With HSE06, we obtain for a Ga vacancy neighboring a N substitutional on As (V_Ga–N_As) in zinc-blende gallium arsenide (charge -2, spin 1/2, about C1 symmetry, nucleus: As with 4 Ga at 2.45 to 2.50 Å, 7.71 Å from the atom with the most spin) (remark: the isotropic part lacks core polarization; in a test radical the isotropic part was over 25% off the all-electron value) an A_iso(⁷⁵As) of 19.5 MHz and a ⁷⁵As anisotropic hyperfine constant b (A∥ = a + 2b) of 13.9 MHz.